We ran PET-MAD-S 1.6 (machine-learned potential) on Rh2CdIn3 [Fmmm] and found that its volume is 21 Å³ per atom.

We ran r2SCAN+rVV10 on HfFe5 [F-43m, no. 216] (under 5 GPa pressure) and found that its volume is 13 Å³ per atom.